First-principles data

Compound; Symmetry; Functional; Mean electron effective mass [electron masses]
CdAuCuGeS₃Te; P1, No. 1; HSE; 0.23
Na2ScSbTe4; P2/m; GGA-PBEsol; 0.17
Zn₂GeSeS₃; Cm, No. 8; r²SCAN; 0.29
BiSb₃Te₄S₂; Pm, No. 6; MGGAC; 0.15